Relaxed structures from a DFT study of an O vacancy near the interface of SiO2 on the polar faces of 4H-SiC (model 3)

They can include metastable forms and reference structures, such as a clean host or a free molecule. Learned potentials proposed many of the starting structures, and made any amorphous part.

A periodic cell (C182H16O123Si238, charge +2), relaxed in HSE06:
559
Lattice="10.6704 11.089 0 -11.524 11.089 0 -0.2774 0.1456 26.3739" pbc="T T T"
C 4.141 4.474 0.613
C 3.307 7.464 0.618
C 3.683 15.568 0.605
C 2.827 18.547 0.602
C -0.964 3.016 0.738
C -5.616 9.625 0.697
C 5.516 9.65 0.688
C -0.412 11.128 0.724
C -3.516 11.836 0.733
C 7.608 11.887 0.67
C -6.497 12.603 0.72
C 4.6 12.611 0.7
C 1.514 13.254 0.723
C -1.402 14.087 0.731
C -4.371 14.831 0.677
C 6.704 14.854 0.694
C 0.037 0.056 0.755
C 1.961 2.178 0.762
C 1.166 5.216 0.751
C -1.798 5.969 0.788
C -4.799 6.703 0.761
C 6.329 6.707 0.771
C 0.335 8.164 0.783
C -2.602 8.983 0.813
C 8.517 8.978 0.824
C -8.695 10.404 0.844
C 2.4 10.401 0.801
C 0.718 16.296 0.752
C -2.226 17.048 0.804
C -0.099 19.256 0.803
Si 3.277 13.826 1.23
Si 0.728 3.497 1.348
Si -2.25 4.242 1.328
Si 2.88 5.725 1.275
Si -3.078 7.194 1.338
Si -6.11 7.911 1.317
Si 5.033 7.943 1.32
Si -6.932 10.871 1.313
Si 4.181 10.881 1.274
Si -1.737 12.345 1.287
Si 9.344 12.357 1.282
Si 6.307 13.115 1.315
Si -7.817 13.839 1.263
Si 0.298 14.573 1.339
Si -2.662 15.327 1.339
Si -5.666 16.069 1.306
Si 5.409 16.06 1.311
Si 2.428 16.806 1.278
Si -0.1 6.449 1.368
Si 2.036 8.649 1.36
Si -0.873 9.432 1.4
Si -3.953 10.126 1.419
Si 7.182 10.189 1.368
Si -4.818 13.142 1.372
Si -0.532 17.539 1.38
Si -3.484 18.294 1.362
Si 1.593 19.737 1.386
Si -1.295 20.535 1.419
Si -9.906 11.63 1.634
Si 1.191 11.619 1.596
C 0.747 3.496 3.237
C -2.244 4.236 3.218
C 2.891 5.722 3.181
C -0.098 6.455 3.248
C -3.087 7.213 3.224
C -6.098 7.931 3.208
C 5.019 7.941 3.206
C 2.041 8.662 3.247
C 7.17 10.163 3.24
C -6.935 10.882 3.214
C 4.163 10.883 3.189
C -1.804 12.354 3.196
C 9.302 12.364 3.204
C -4.801 13.104 3.226
C 6.297 13.107 3.201
C -7.802 13.845 3.179
C 3.287 13.842 3.159
C 0.316 14.578 3.229
C -2.668 15.319 3.223
C -5.657 16.063 3.193
C 5.424 16.064 3.198
C 2.452 16.809 3.185
C -3.502 18.303 3.241
C -0.926 9.419 3.273
C -3.947 10.151 3.266
C -0.524 17.543 3.26
C 1.61 19.75 3.269
C -1.345 20.515 3.293
C -9.912 11.629 3.422
C 1.181 11.624 3.39
Si 2.455 4 3.835
Si -3.527 5.469 3.836
Si 4.589 6.215 3.83
Si 5.872 11.384 3.843
Si -3.08 13.597 3.848
Si 8.009 13.596 3.837
Si 5.003 14.338 3.818
Si -6.095 14.35 3.834
Si 2.028 15.081 3.831
Si -3.943 16.565 3.842
Si 4.149 17.293 3.841
Si 0.307 1.792 3.911
Si -0.534 4.734 3.86
Si 1.612 6.941 3.862
Si -1.375 7.689 3.873
Si -4.384 8.414 3.861
Si 6.73 8.435 3.853
Si -7.362 9.159 3.874
Si 3.744 9.167 3.854
Si 0.766 9.88 3.932
Si -2.221 10.641 3.876
Si 8.88 10.653 3.877
Si -5.235 11.377 3.87
Si -8.187 12.133 3.898
Si 2.912 12.13 3.876
Si -0.115 12.874 3.901
Si -0.955 15.821 3.866
Si 1.182 18.027 3.879
Si -1.794 18.785 3.887
Si 0.339 20.972 3.955
C 2.462 3.999 5.732
C -3.523 5.473 5.731
C 4.592 6.216 5.722
C -4.382 8.423 5.747
C 6.727 8.43 5.742
C 3.74 9.173 5.747
C 5.873 11.382 5.736
C -3.087 13.599 5.738
C 8.009 13.599 5.734
C -6.081 14.345 5.724
C 5.012 14.342 5.717
C 2.034 15.086 5.732
C -3.941 16.564 5.733
C 4.157 17.302 5.734
C 0.32 1.786 5.788
C -0.527 4.739 5.75
C 1.612 6.951 5.752
C -1.382 7.694 5.76
C -7.359 9.171 5.764
C 0.758 9.9 5.804
C -2.232 10.645 5.761
C 8.871 10.648 5.768
C -5.227 11.382 5.751
C -8.196 12.132 5.778
C 2.899 12.131 5.762
C -0.109 12.873 5.779
C -0.949 15.827 5.756
C 1.186 18.038 5.769
C -1.8 18.785 5.774
C 0.336 20.989 5.826
Si 6.295 13.109 6.347
Si -5.652 16.076 6.343
Si 5.436 16.069 6.349
Si 0.756 3.513 6.378
Si -2.236 4.241 6.351
Si 2.89 5.723 6.362
Si -0.097 6.465 6.375
Si -3.092 7.196 6.364
Si -6.087 7.931 6.379
Si 5.019 7.939 6.36
Si 2.041 8.671 6.394
Si -0.955 9.413 6.403
Si -3.943 10.144 6.373
Si 7.158 10.151 6.369
Si -6.929 10.891 6.392
Si 4.171 10.894 6.375
Si -9.915 11.641 6.409
Si 1.184 11.639 6.396
Si -1.81 12.37 6.382
Si 9.285 12.374 6.384
Si -4.8 13.111 6.354
Si -7.784 13.861 6.367
Si 3.313 13.859 6.366
Si 0.332 14.599 6.384
Si -2.657 15.333 6.357
Si 2.459 16.806 6.38
Si -0.52 17.553 6.392
Si -3.511 18.292 6.367
Si 1.613 19.756 6.418
Si -1.379 20.505 6.417
C -2.226 4.247 8.232
C 2.888 5.728 8.25
C -3.086 7.204 8.244
C 5.017 7.939 8.246
C -4.802 13.109 8.233
C 6.295 13.108 8.231
C -7.788 13.86 8.244
C 3.307 13.861 8.247
C -2.648 15.338 8.236
C -5.652 16.078 8.224
C 5.435 16.073 8.236
C -3.505 18.295 8.248
C 0.761 3.514 8.265
C -0.093 6.479 8.262
C -6.09 7.934 8.265
C 2.036 8.68 8.28
C -0.954 9.422 8.291
C -3.942 10.14 8.258
C 7.161 10.145 8.257
C -6.935 10.892 8.271
C 4.164 10.894 8.257
C -9.917 11.645 8.303
C 1.179 11.644 8.29
C -1.807 12.369 8.254
C 9.292 12.372 8.261
C 0.337 14.602 8.272
C 2.457 16.813 8.27
C -0.513 17.566 8.281
C 1.61 19.766 8.306
C -1.376 20.512 8.306
Si -3.941 3.754 8.832
Si -4.361 14.844 8.828
Si -0.108 0.061 8.932
Si 2.041 2.287 8.909
Si -0.951 3.006 8.869
Si 4.165 4.489 8.857
Si 1.179 5.243 8.88
Si -1.802 5.979 8.864
Si -4.791 6.712 8.866
Si 6.314 6.717 8.855
Si 3.313 7.45 8.891
Si 0.331 8.2 8.925
Si -2.655 8.915 8.913
Si -5.654 9.657 8.889
Si 5.449 9.663 8.876
Si -8.639 10.403 8.924
Si 2.46 10.405 8.905
Si -0.533 11.148 8.922
Si -3.514 11.871 8.859
Si 7.584 11.875 8.862
Si -6.518 12.625 8.868
Si 4.578 12.627 8.868
Si 1.616 13.371 8.916
Si -1.373 14.092 8.871
Si 3.725 15.576 8.889
Si 0.755 16.328 8.914
Si -2.22 17.071 8.878
Si 2.878 18.527 8.93
Si -3.078 20.008 8.919
Si -0.096 19.287 8.95
C -3.935 3.759 10.697
C -1.788 5.986 10.745
C -4.784 6.72 10.742
C -3.521 11.862 10.73
C 7.582 11.866 10.736
C -1.371 14.084 10.748
C -4.355 14.847 10.691
C -7.36 15.578 10.741
C -5.2 17.811 10.732
C -0.112 0.075 10.845
C 2.045 2.302 10.823
C -0.947 3.001 10.756
C 1.178 5.252 10.774
C 3.307 7.451 10.794
C 0.336 8.217 10.841
C -2.645 8.908 10.823
C -5.659 9.657 10.775
C 5.448 9.659 10.761
C -8.643 10.416 10.82
C 2.457 10.41 10.801
C -0.541 11.159 10.83
C -6.528 12.627 10.756
C 4.569 12.627 10.752
C 1.621 13.379 10.824
C 3.716 15.579 10.783
C 0.75 16.334 10.813
C -2.202 17.078 10.76
C 2.867 18.527 10.84
C -3.065 20.001 10.832
C -0.089 19.306 10.871
Si -2.22 4.256 11.305
Si -5.227 4.99 11.3
Si -4.797 13.117 11.275
Si 6.295 13.115 11.277
Si -2.635 15.341 11.299
Si -5.637 16.082 11.284
Si 0.738 3.537 11.38
Si 2.893 5.714 11.366
Si -0.1 6.485 11.412
Si -3.079 7.164 11.424
Si -6.078 7.924 11.392
Si 5.031 7.929 11.367
Si -3.945 10.143 11.382
Si 7.158 10.146 11.381
Si -6.928 10.898 11.401
Si 4.173 10.897 11.384
Si -9.919 11.659 11.435
Si 1.18 11.652 11.431
Si -1.856 12.387 11.419
Si 9.244 12.39 11.431
Si -7.757 13.879 11.428
Si 0.316 14.608 11.409
Si -3.495 18.255 11.426
Si -9.05 8.706 11.503
Si 2.049 8.704 11.464
Si -0.951 9.445 11.494
Si 3.334 13.867 11.471
Si 2.443 16.795 11.48
Si -0.511 17.572 11.463
Si -1.373 20.534 11.515
C -2.19 4.269 13.133
C -5.247 4.998 13.115
C -4.808 13.1 13.085
C 6.291 13.096 13.086
C -2.606 15.355 13.12
C -5.654 16.091 13.102
C 5.034 7.896 13.243
C 0.715 3.567 13.297
C 2.903 5.703 13.282
C -0.078 6.5 13.314
C -3.072 7.116 13.35
C -6.073 7.895 13.264
C -3.96 10.121 13.255
C 7.145 10.124 13.257
C -6.912 10.91 13.295
C 4.19 10.887 13.268
C -9.919 11.712 13.321
C 1.18 11.678 13.313
C -1.913 12.401 13.344
C 0.288 14.613 13.289
C -9.02 8.748 13.447
C 2.078 8.716 13.417
C -0.948 9.472 13.445
C 9.198 12.416 13.37
C 2.434 16.776 13.442
C -0.486 17.589 13.381
C -3.491 18.209 13.351
C -7.722 13.899 13.459
C 3.37 13.869 13.459
C -1.367 20.568 13.478
Si 0.254 1.835 13.832
Si 2.426 4.003 13.816
Si 4.651 6.16 13.817
Si -4.358 8.363 13.833
Si 6.747 8.365 13.827
Si -5.193 11.438 13.777
Si 5.897 11.433 13.766
Si -0.185 12.89 13.834
Si -3.234 13.758 13.843
Si -2.821 2.67 13.857
Si -0.607 4.812 13.893
Si -3.571 5.28 13.87
Si 1.646 6.962 13.876
Si 3.856 9.167 13.949
Si -8.173 12.138 13.926
Si 2.929 12.106 13.929
Si -5.85 14.415 13.881
Si 5.219 14.399 13.88
Si -1.001 15.858 13.885
Si -3.97 16.371 13.859
Si 4.201 17.24 13.862
Si -1.383 7.705 13.979
Si -7.24 9.177 13.974
Si 0.793 9.993 14.046
Si -2.32 10.672 13.982
Si 8.78 10.676 13.996
Si 1.964 15.005 14.044
Si 1.22 18.101 14.043
Si -1.805 18.785 14.009
Si -10.299 10.027 14.076
C -3.937 3.745 15.094
C -4.35 14.843 15.088
O 0.147 2.034 15.441
O 4.754 5.918 15.448
O -5.052 11.668 15.389
O 6.027 11.66 15.381
O -0.332 12.951 15.444
O -0.893 4.957 15.545
O -6.242 5.948 15.47
O 1.837 6.779 15.491
H -1.362 7.669 15.46
O 6.694 8.24 15.45
O -4.382 8.256 15.456
O 2.974 11.869 15.548
O -1.305 15.921 15.514
H -1.833 18.754 15.49
O 4.222 9.138 15.577
O -6.856 9.161 15.601
O -2.627 10.678 15.616
O 8.46 10.692 15.629
O -8.154 12.046 15.56
O 0.975 10.214 15.69
O -10.132 10.36 15.719
O 1.63 14.708 15.672
O 1.323 18.31 15.68
O 1.88 4.069 15.935
H -3.947 3.736 16.178
H -4.337 14.836 16.172
Si -3.965 11.103 16.446
Si 7.109 11.111 16.446
Si -5.53 8.747 16.485
Si 5.545 8.75 16.469
Si 0.593 13.721 16.514
Si 0.875 2.782 16.636
Si 1.945 5.666 16.624
Si 1.928 11.206 16.594
Si -9.187 11.374 16.609
Si 4.748 6.046 17.058
Si -0.999 15.964 17.1
Si 4.283 17.146 17.066
Si -0.67 5.03 17.157
Si 1.425 17.865 17.233
O -4.779 9.952 17.265
O 6.295 9.95 17.254
O 1.268 12.507 17.327
O -9.847 12.696 17.359
O 3.224 5.808 17.545
O 0.667 5.857 17.541
O -5.863 7.534 17.496
O 5.211 7.531 17.479
O -3.574 12.27 17.472
O 7.493 12.286 17.465
O -0.413 14.51 17.502
O 0.17 16.954 17.506
O 2.75 17.001 17.486
O -0.221 3.506 17.566
O 2.597 10.416 17.826
O -8.47 10.63 17.829
O 5.064 15.944 17.786
O -5.956 15.961 17.773
O -2.194 16.565 18.018
O -1.751 5.774 18.08
O 1.372 18.962 18.42
Si -3.904 12.75 18.956
Si 7.184 12.764 18.956
O -4.51 14.241 18.977
O 6.609 14.272 18.986
Si -5.8 15.179 19.182
Si 5.282 15.175 19.187
Si 2.572 10.448 19.443
Si -8.563 10.552 19.444
Si -1.91 17.342 19.439
O -1.034 18.722 19.428
Si -1.504 6.405 19.585
O 4.039 14.222 19.595
O -7.08 14.269 19.59
O -0.646 7.784 19.733
O -4.951 11.747 19.692
O 6.119 11.772 19.677
Si 0.457 19.305 19.726
O 8.576 12.719 19.782
O -2.53 12.754 19.802
O 3.844 9.547 19.89
O -7.304 9.632 19.902
O 1.191 9.745 19.932
O -9.972 9.829 19.858
O 2.66 11.962 20.047
O -3.366 17.752 19.988
O -2.989 6.742 20.081
O -8.478 12.037 20.099
O -5.147 5.203 20.328
O -5.545 16.276 20.333
O -0.757 5.227 20.42
O -1.137 16.244 20.363
O 5.861 7.828 20.544
O -5.309 7.857 20.536
Si 0.333 8.634 20.723
Si 3.419 13.232 20.73
Si -4.407 6.55 20.813
Si -7.674 13.287 20.751
Si -4.753 17.609 20.785
Si 4.776 8.914 21.05
Si -6.385 8.952 21.045
O 0.899 18.694 21.171
Si -5.227 11.691 21.295
Si 5.861 11.688 21.284
O 1.299 7.575 21.444
Si -2.466 12.802 21.41
Si 8.64 12.77 21.391
O -6.458 12.678 21.638
O -5.564 10.175 21.748
O 5.586 10.155 21.723
O 4.601 12.62 21.654
O -8.605 14.149 21.745
O 2.49 14.117 21.71
Si -1.166 15.581 21.831
O -1.61 3.154 21.854
Si -0.754 4.514 21.873
O -0.468 9.367 21.929
O -1.306 11.829 21.922
O -2.141 14.295 21.891
O 9.688 11.705 21.992
O -3.891 12.282 22.008
O 7.179 12.333 21.97
O 2.891 5.695 22.134
O -7.357 8.173 22.064
O 3.802 8.165 22.092
O 2.363 16.779 22.081
Si 2.006 18.348 22.3
O -4.075 6.362 22.388
Si 2.523 7.245 22.42
O 0.276 15.208 22.42
O -4.396 17.42 22.356
O 0.716 4.237 22.465
Si 2.325 4.265 22.633
Si 1.878 15.32 22.594
Si -1.101 10.53 22.826
O -1.838 16.672 22.8
O -1.526 5.52 22.858
O 8.839 9.574 23.277
Si -2.902 6.074 23.447
O -2.546 9.995 23.361
Si 9.523 11.033 23.442
Si -3.25 17.067 23.42
O 1.553 18.621 23.873
O 2.093 7.51 23.986
O -2.447 7.46 24.145
O -0.214 11.031 24.091
O -11.206 11.07 24.119
O 2.764 4.162 24.208
O 2.297 15.241 24.175
O -2.911 18.327 24.344
Si -3.095 8.89 24.398
Si -3.427 19.825 24.441
O -4.696 8.718 24.492
O 6.491 8.707 24.518
O 8.579 11.851 24.453
O -3.725 15.941 24.459
O -3.422 5.097 24.602
O -6.201 15.066 24.647
O 4.85 15.162 24.633
O -7.215 9.066 24.713
O 4.003 9.075 24.726
O -5.381 11.154 24.698
O 5.912 11.182 24.7
O -4.138 13.456 24.675
O 6.856 13.602 24.668
O 4.192 6.35 24.801
O 3.637 17.458 24.767
Si 3.976 4.764 25.118
Si -7.976 7.665 25.065
Si 3.268 7.675 25.12
Si 3.486 15.87 25.103
Si -5.818 9.637 25.226
Si 5.403 9.716 25.208
Si 7.169 12.118 25.188
Si -4.696 14.926 25.198
Si 6.343 15.006 25.22
Si -4.332 12.09 25.422
Si 0.357 11.469 25.527
Si -10.699 11.496 25.578
O 1.375 1.974 25.736
O 0.898 13.041 25.696
O 8.595 9.39 25.821
O -2.644 9.508 25.813
O 1.712 10.548 25.769
O -9.352 10.563 25.812
H -1.207 3.185 26.014
H 0.838 5.351 26.027
H -5.069 6.843 26.041
H 4.333 12.743 25.976
H -6.833 12.76 25.996
H -1.639 14.27 26.009
H 0.39 16.441 26.028
H -2.041 6.123 26.072
H 6.076 6.866 26.051
H 0.058 8.312 26.06
H -2.471 17.218 26.089
H -0.377 19.415 26.081
